| formula | space group | method | modulus of elasticity in shear [GPa] | E-modulus [GPa] |
|---|---|---|---|---|
| FeGa | R-3m, rhombohedral | r²SCAN | 53 | 140 |
| Ag2HgGeTe4 | I-4, tetragonal | r²SCAN+rVV10 | 14 | 37 |
| Sc3SbO | Pm-3m, cubic | r²SCAN+rVV10 | 12 | 35 |
| Na2Pb3Br8 | R-3m | r²SCAN+rVV10 | 4 | 11 |